Simulation summary

r2SCAN run on Pd segregated at the Σ9 (114)[11̄0] symmetric tilt grain boundary in fcc Cu, substitutional solute on the Cu sublattice at the boundary plane, 1.08 nm²/solute (remark: this method missed its lab check) finished: ΔE_seg (bulk Cu substitutional reference, negative = exothermic segregation) = 0.05 eV